First-principles data

r²SCAN predicts that a LuAlTeO6(10-11) slab (P312) (remark: may be polar) has a surface energy of 1.57 J/m².

r²SCAN predicts that CuGa6AsS5 (P31m) has a volume of 22.3 Å³ per atom.

full matrix elements in PBEsol, on HSE06's bands gives BiMgSbO6 (P4_2nm) (carriers: electrons) an electron mobility from full matrix elements of 310 cm²/(V s).

r²SCAN predicts that double perovskite La2MgGeO6 (temperature: 300) has a lattice thermal conductivity in its best direction at 300 K by the Boltzmann equation in r2SCAN of 3.75 W/(m K), a mean lattice thermal conductivity with one isotope of each element at 300 K by the Boltzmann equation in r2SCAN of 3.08 W/(m K), a share of the heat-carrying phonons' scattering that is by four-phonon collisions at 300 K by the Boltzmann equation in r2SCAN of 16.0 %, a free path beyond which half of the heat is carried at 300 K by the Boltzmann equation in r2SCAN of 5.5 nm, a lattice thermal conductivity along a at 300 K by the Boltzmann equation in r2SCAN of 2.70 W/(m K) and a lattice thermal conductivity along b at 300 K by the Boltzmann equation in r2SCAN of 2.70 W/(m K).

r²SCAN gives the (102) surface of Ta5W4B2 (P4/mbm) a work function of 4.63 eV.

HSE gives CdSb2O4 (P4_2/mbc) a calculated band gap of 3.73 eV.

HSE gives the aluminum rhodium oxide Al4Rh2O9 (P-3c1) (temperature: 300) a lattice thermal conductivity in its best direction at 300 K by the Boltzmann equation in HSE06 of 26.84 W/(m K), a mean lattice thermal conductivity with one isotope of each element at 300 K by the Boltzmann equation in HSE06 of 26.56 W/(m K), a share of the heat-carrying phonons' scattering that is by four-phonon collisions at 300 K by the Boltzmann equation in HSE06 of 1.4 %, a free path beyond which half of the heat is carried at 300 K by the Boltzmann equation in HSE06 of 123.2 nm, a lattice thermal conductivity along a at 300 K by the Boltzmann equation in HSE06 of 26.84 W/(m K) and a lattice thermal conductivity along b at 300 K by the Boltzmann equation in HSE06 of 26.84 W/(m K).

GGA-PBEsol predicts that Ti4TaB4N3 (P-3m1) has a volume of 9.0 Å³ per atom.

r2SCAN+rVV10 gives the gold gallium telluride AuGaTe2 (I-42d) a volume of 29.6 Å³ per atom.

r²SCAN predicts that Sr2OBr2 (Ibam) has a net moment of 0.00 μB per atom.

r²SCAN gives the cesium manganese hydride Cs3MnH5 (I4/mcm) a net moment of 0.00 μB per atom.

r²SCAN predicts that a (11-28) slab of scandium tungsten carbide ScWC2 (P6_3/mmc) has a surface energy of 2.19 J/m².